Simulation summary

formula	space group	case	theory	remark	result
hydrogenated amorphous silicon carbonitride (SiCN:H) with 21% H (modelled as Si46N32C26H28)	-	reaction Si-N + NH3 → Si-NH2 + H-N of one molecule with one Si-N bond, lowest found in a search over such bonds	rev-vdW-DF2 on r2SCAN+rVV10 geometries	the same calculation in r2SCAN+rVV10 missed its lab check on reaction energies; the glass is a bond-switching model; this glass's gap and easiest reactions may be those of defects	reaction energy relative to the gas-phase molecule and the pristine glass (negative = exothermic) -1.02 eV
gaseous La(iPrCp)3⁺	-	doublet, rearranged, cation of: tris(isopropylcyclopentadienyl)lanthanum	ωB97X-D3(BJ)	-	shortest lanthanum–carbon distance 2.717 Å
bulk P4mm KNbO$_{3}$	-	zero external stress	HSE06 on r2SCAN+rVV10 geometries	not checked against measurements	computed bandgap energy 2.91 eV
isolated Ag atom on bare Ge(100) with tilted surface dimers in p(2×2) order	-	before reaction with the surface	HSE06+D3(BJ)//r2SCAN+rVV10	the same calculation in r2SCAN+rVV10 missed its lab check; may include a change of the surface itself	binding energy relative to the free atom (positive = bound) 2.08 eV
gas-phase reaction Al(CH3)3 + cyclo[OSiH2OSiH2OSiH2] → Al(OSiH2OSiH2OSiH2CH3)(CH3)2	-	second reactant: a molecular model of a siloxane ring of three Si; surface modeled: silica	ωB97X-D3(BJ)	-	d(Al-C) for the reacting bond of reactant 1 1.96 Å; Al-C Mayer BO (reacting bond, reactant 1) 1.05; Hirshfeld partial charge on the Al atom of the first reactant 0.59 e; length of the reacting Si–O bond in the second reactant 1.64 Å; BO_Mayer(Si–O) of the reacting bond in reactant 2 1.11; net atomic charge of the reacting Si in reactant 2 by Hirshfeld partitioning 0.51 e
amorphous TiO$_{2}$ surface with an OH density of 4.1 nm⁻²	-	reaction O-H* + Ru(tmm)(CO)3 → O-Ru(CO)3(tmm·H)* (Ru(tmm)(CO)3 = tricarbonyl(trimethylenemethane)ruthenium) at a full inhibitor layer of 3-hexyne (bound by hexyne + H* → C6H11*; 2.7 per nm²), less one molecule per cell,, 1.46 nm² surface unit cell	optB88-vdW//r2SCAN+rVV10	not checked against measurements; one patch of a glass that a learned potential made	transition-state energy relative to the separated reactants 0.28 eV; E$_{TS}$ − E$_{IS}$, with the adsorbed state as initial state (IS) 1.18 eV; ΔE$_{TS}$, inhibited minus uninhibited surface, each at its best site 0.18 eV; adsorbed-product state energy with respect to the isolated reactants -0.96 eV
removal of PF$_{3}$ from gaseous Mo(CO)(PF$_{3}$) to leave Mo(CO)	-	-	ωB97M-V//ωB97X-D3(BJ)	not checked against measurements; a ground state's spin is unsure	ΔE$_{diss}$(0 K) 1.45 eV
reaction of NbF$_{5}$ with HCl to form NbClF$_{4}$ and HF in the gas phase	-	-	ωB97M-V//ωB97X-D3(BJ)	this method missed its lab check on activation energies; the saddle lies below the separated products	enthalpy of the singlet transition state relative to the separated reactants at 298 K 25.7 kJ mol⁻¹
the aqueous cleavage of the Si-Si bond of Si(SiH3)(OH)2-SiH3 (a cluster model of silicon) by HO2⁻ (keeping its O-O bond)	-	3 further explicit waters, etchant at 1 mol/L, associative path	ωB97M-V/SMD//B3LYP-D4	this method missed its lab check	ΔG‡ at 25 °C (maximum rise in G from the reactants or any prior minimum) 25.9 kJ mol⁻¹; base-10 logarithm of the per-bond Eyring rate in s⁻¹ at 25 °C and an etchant concentration of 1 mol L⁻¹ 8.2
aqueous cleavage of the Si-O bond of Si(C2H5)(OH)2-OSiH3 (a cluster model of a low-k film or a silane's monolayer) by F⁻	-	explicit solvation by 3 further H2O, 1 mol dm⁻³ etchant, by an associative mechanism	PBE0-D3(BJ)/SMD//B3LYP-D4	this method missed its lab check	G$_{rel}$ of the reactant complex (RC) at 25 °C, with the infinitely separated reactants set to zero 20.2 kJ mol⁻¹; Gibbs free energy of the first transition state (Si-F bond formation) relative to the separated reactants at 25 °C 65.1 kJ mol⁻¹; Gibbs energy of the addition intermediate at 25 °C measured from the isolated reactants 53.4 kJ mol⁻¹; Gibbs free energy of TS2 (Si–O bond cleavage) relative to the separated reactants at 25 °C 72.3 kJ mol⁻¹; relative free energy of the product complex (PC) at 25 °C, with the sum of the isolated reactants set to zero 29.7 kJ mol⁻¹
amorphous In-Ga-Zn oxide (In:Ga:Zn = 1:3:2)	-	Zn atom (bonded to 5 O; 3.56 Å from the defect) at an O vacancy (charge +2; the missing O was bonded to 1 In, 1 Ga and 2 Zn; nearest metals In at 2.4 Å, Zn at 2.5 Å, Zn at 2.8 Å, Ga at 3.0 Å and Ga at 3.3 Å)	LAK on r2SCAN geometries	such values missed their lab check; a learned potential made the glass	nuclear quadrupole coupling constant C_Q of ⁶⁷Zn 17.3 MHz
Al3Zr	I4/mmm	off-center H on Al's site, the 4e Al site, D023 structure	RPBE + defect scattering theory	not checked against measurements	average residual resistivity per at.% over crystal directions, dilute limit 13.1 μΩ cm per at.%
a Si dangling bond (backed by two Ge and one Si) near the interface of HfO2/SiO2 on Si0.75Ge0.25(001) strained to Si	-	0.6 Å into the Si0.75Ge0.25 from interface 4, the lower (001) face of Si0.75Ge0.25 against SiO2, total charge 0, reaction: Si-H → bare Si + H on a nearby anion	HSE06	one path at one site in one model; the products have a lower arrangement; this method missed its lab check	backward barrier 0.39 eV; energy of reaction (final minus initial state) 1.86 eV
a-SiCN:H with 39 at.% H (modeled as Si$_{36}$N$_{22}$C$_{28}$H$_{54}$)	-	reaction Si-H + HBr → Si-Br + H2 of one molecule with one Si-H bond, attack at Si bearing 2 H and 2 C, leaving H attached to 1 Si, one 1.49 Å bond chosen as representative	transition-state theory on r2SCAN+rVV10	not checked against measurements; the glass is a bond-switching model; no tunnelling or back reaction	log10 of the frequency factor in s⁻¹ at 900 °C, zero-point term included 12.5
Mo	Im-3m	As on Mo's site	PBEsol + defect scattering theory	-	dρ_0/dc (c → 0) 6.39 μΩ cm per at.%
gas-phase dissociation SnMe3(SiMe3) → SnMe2(SiMe3) + CH3	-	-	B2GP-PLYP-D3(BJ)//ωB97X-D3(BJ)	not checked against measurements	ΔE$_{diss}$(0 K) 2.81 eV
otherwise adsorbate-free Si$_{0.5}$Ge$_{0.5}$(001) 2×1 surface, epitaxially strained to Si (−2.0%)	-	reaction SiH2* → SiH* + H* (decomposition of an adsorbed fragment; the group's H moves to a surface Ge atom that is bonded to its site) bridging neighbouring atoms of two dimers in one row (Si and Si), surface cell area 2.36 nm²	transition-state theory on rev-vdW-DF2//r2SCAN+rVV10	r2SCAN+rVV10 missed its lab check on barriers; one random arrangement of the alloy; the reference surface relaxed to a lower form	log10(k/s⁻¹) at 400 °C 5.1; log10(k/s⁻¹) at 600 °C 6.9; log10(k/s⁻¹) at 800 °C 8.1; log10(k/s⁻¹) at 1000 °C 8.9
Ti(CH$_{3}$CH(CH$_{3}$)OH)(NH)* → Ti(NH)* + CH$_{3}$CH(CH$_{3}$)OH* on the N/Ti-terminated TiN(100) surface	-	-	harmonic transition-state theory on r2SCAN+rVV10//rev-vdW-DF2	the same calculation in rev-vdW-DF2 missed its lab check on barriers	log10 of the forward rate coefficient in s⁻¹ at 200 °C 3.1; log10 of the forward rate coefficient in s⁻¹ at 300 °C 4.9; log10 of the forward rate coefficient in s⁻¹ at 400 °C 6.2; common logarithm of the rate constant of the back reaction in s⁻¹ per site, at 300 °C and unit coverages 11.2
solid Bi(C7H14NS2)3 (C7H14NS2 has SMILES CCCCN(CC)C(=S)[S-])	-	molecular solid, P$\bar{1}$, 2 f.u. per primitive cell	rev-vdW-DF2	-	density 1.688 g/cm3
single-layer MoSe$_{2}$ capped with one H-MoSTe layer (Te-Mo-S, S outermost) in AbA-BaB stacking order	-	stacking notation starts at the bottom, capitals mark anions, common in-plane lattice imposed on the layers	rev-vdW-DF2	not checked against measurements; sensitive to the choice of valence shells	interlayer distance between facing atomic planes 3.308 Å
gas-phase reaction SiH2Cl2 + H2O → SiH2Cl(OH) + HCl	-	-	PBE0-D3(BJ)	-	heat of reaction at 298 K (ΔH, negative if exothermic) -2.8 kJ mol⁻¹; reaction entropy at 298 K and 1 bar 6 J/(mol K)
amorphous In-Ga-Zn oxide (In:Ga:Zn = 5:1:6)	-	In atom (bonded to 5 O; 3.94 Å from the defect) at interstitial H (charge -1; as H on metal; nearest metals Zn at 1.7 Å, In at 2.0 Å, In at 2.8 Å, In at 3.0 Å and Zn at 3.1 Å)	r²SCAN	not checked against measurements; a learned potential made the glass; usually not the lowest form at this charge; without the cell's charged background, about 0.2 eV higher per unit of positive charge; with the core hole its sign may differ	initial-state In 1s core-level shift (CLS) from the mean In binding energy in the defect-free film -0.19 eV; initial-state indium 1s core-electron binding energy minus that of the same atom without the defect -0.22 eV
gaseous AlCl2(OSiH3)	-	name: dichloro(siloxo)aluminium	ωB97X-D3(BJ)	-	Hirshfeld charge on Al 0.63 e; partial charge per Cl atom (Hirshfeld) -0.19 e; Hirshfeld charge on the siloxo ligand -0.26 e
clean (111) facet of Cu	-	reaction Ru(tmm)(CO)3 → Ru(tmm)(CO)2* + CO* (Ru(tmm)(CO)3 = tricarbonyl(trimethylenemethane)ruthenium) at a full inhibitor layer of iodoethane (bound by EtI → C2H5* + I*; 2.7 per nm²), 10 Pa gas pressure, 1.48 nm² cell	transition-state theory on rev-vdW-DF2//r2SCAN+rVV10	not checked against measurements; from a constrained structure, not a true saddle; the product can fall back, so it assumes a further step that takes 1 s; with estimated vibrations	log10(r$_{net}$ / s⁻¹) per site at 150 °C, competing reactions neglected -16.8; log10(r$_{net}$ / s⁻¹) per site at 250 °C, competing reactions neglected -16.1; log10(r$_{net}$ / s⁻¹) per site at 350 °C, competing reactions neglected -15.6